Computed values

Calculations on interstitial N (N_i) diffusion in molybdenum phosphide (MoP) (space group P-6m2) (at the highest saddle for diffusion within the (001) plane, N next to 1 P and 2 Mo) with r2SCAN yield a minimum N-P distance of 1.68 Å, a minimum N-Mo distance of 1.92 Å, a distance between the N atom and the closest P site of the perfect lattice of 1.47 Å and a nitrogen hopping distance of 2.01 Å.